Formula & Symmetry & Functional & Result \\
\hline
C14H34CuN4O18S2 & P-1, No. 2 & r2SCAN+rVV10 & average atomic basin volume of nitrogen from Bader analysis 13.7 Å^3; average atomic basin volume of hydrogen from Bader analysis 3.1 Å^3; average atomic basin volume of copper from Bader analysis 9.2 Å^3; average atomic basin volume of carbon from Bader analysis 9.9 Å^3; average atomic basin volume of oxygen from Bader analysis 17.4 Å^3; average atomic basin volume of sulfur from Bader analysis 3.6 Å^3 \\
Ca2YPt9 & R-3m & r²SCAN & average atomic basin volume of calcium from Bader analysis 12.5 Å^3; average atomic basin volume of yttrium from Bader analysis 15.3 Å^3; average atomic basin volume of platinum from Bader analysis 19.9 Å^3 \\
Ca2TiSiO6 & Fm-3m, No. 225 & r²SCAN & average atomic basin volume of calcium from Bader analysis 11.2 Å^3; average atomic basin volume of titanium from Bader analysis 6.5 Å^3; average atomic basin volume of silicon from Bader analysis 2.4 Å^3; average atomic basin volume of oxygen from Bader analysis 11.8 Å^3 \\
LaRh2Pd3 & Cmmm, No. 65 & r²SCAN & average atomic basin volume of lanthanum from Bader analysis 20.4 Å^3; average atomic basin volume of rhodium from Bader analysis 17.9 Å^3; average atomic basin volume of palladium from Bader analysis 17.1 Å^3 \\
La2Pt5Ga3 & Ibam, No. 72 & r²SCAN & average atomic basin volume of lanthanum from Bader analysis 20.9 Å^3; average atomic basin volume of platinum from Bader analysis 22.5 Å^3; average atomic basin volume of gallium from Bader analysis 13.7 Å^3 \\
NiSbP & P213, No. 198 & r²SCAN & average atomic basin volume of nickel from Bader analysis 12.1 Å^3; average atomic basin volume of antimony from Bader analysis 20.3 Å^3; average atomic basin volume of phosphorus from Bader analysis 17.8 Å^3 \\
MgAg3Al3 & R-3 & r²SCAN & average atomic basin volume of magnesium from Bader analysis 6.3 Å^3; average atomic basin volume of silver from Bader analysis 27.8 Å^3; average atomic basin volume of aluminum from Bader analysis 14.2 Å^3 \\
Hf3ZrRu2 & P4/mmm & r²SCAN & average atomic basin volume of hafnium from Bader analysis 16.0 Å^3; average atomic basin volume of zirconium from Bader analysis 20.3 Å^3; average atomic basin volume of ruthenium from Bader analysis 21.8 Å^3 \\
V4SiC3 & P63/mmc, No. 194 & r²SCAN & average atomic basin volume of vanadium from Bader analysis 8.1 Å^3; average atomic basin volume of silicon from Bader analysis 17.2 Å^3; average atomic basin volume of carbon from Bader analysis 10.4 Å^3 \\
Ho7PtI12 & R-3, No. 148 & r2SCAN+rVV10 & average atomic basin volume of holmium from Bader analysis 17.7 Å^3; average atomic basin volume of platinum from Bader analysis 38.0 Å^3; average atomic basin volume of iodine from Bader analysis 45.9 Å^3 \\
PtSeO3 & C2/m, No. 12 & r2SCAN+rVV10 & average atomic basin volume of platinum from Bader analysis 19.9 Å^3; average atomic basin volume of selenium from Bader analysis 15.3 Å^3; average atomic basin volume of oxygen from Bader analysis 12.6 Å^3 \\
GaV2O5 & C2/c, No. 15 & r2SCAN+U & average atomic basin volume of gallium from Bader analysis 8.7 Å^3; average atomic basin volume of vanadium from Bader analysis 7.9 Å^3; average atomic basin volume of oxygen from Bader analysis 14.1 Å^3 \\
PaIrAl5 & P4/mmm, No. 123 & r²SCAN & average atomic basin volume of protactinium from Bader analysis 23.1 Å^3; average atomic basin volume of iridium from Bader analysis 40.8 Å^3; average atomic basin volume of aluminum from Bader analysis 12.8 Å^3 \\
La3CuGaSe7 & P63, No. 173 & r2SCAN+rVV10 & average atomic basin volume of lanthanum from Bader analysis 21.4 Å^3; average atomic basin volume of copper from Bader analysis 14.6 Å^3; average atomic basin volume of gallium from Bader analysis 13.3 Å^3; average atomic basin volume of selenium from Bader analysis 30.1 Å^3 \\
Ca3Pd2Pt & Cmmm, No. 65 & r²SCAN & average atomic basin volume of calcium from Bader analysis 13.1 Å^3; average atomic basin volume of palladium from Bader analysis 28.6 Å^3; average atomic basin volume of platinum from Bader analysis 30.9 Å^3 \\
Ca3Fe2Ge3O12 garnet & - & r2SCAN+U & average atomic basin volume of calcium from Bader analysis 11.2 Å^3; average atomic basin volume of iron from Bader analysis 7.5 Å^3; average atomic basin volume of germanium from Bader analysis 7.9 Å^3; average atomic basin volume of oxygen from Bader analysis 13.5 Å^3 \\